DFT results

| Compound | Space group | Case | Method | Remark | Formation energy with Fermi level in mid gap [eV] |
|---|---|---|---|---|---|
| SrCa2P2 | P-3m1 | O_P, growth conditions most conducive to defect formation | r2SCAN+rVV10 with HSE06 band edges | - | 1.01 |
| stannite Cu2CdSnSe4 | - | Cu_Sn, growth conditions most conducive to defect formation | r2SCAN with HSE06 band edges | further charges may be stable | 1.25 |
| MgIn2SnAs4 | I-42m | Al_Sn, growth conditions most conducive to defect formation | r2SCAN+rVV10 with HSE06 band edges | - | 0.57 |
| 1T-TiS2 | P-3m1 | H_i, growth conditions most conducive to defect formation | r2SCAN+rVV10 with HSE06 band edges | - | 0.73 |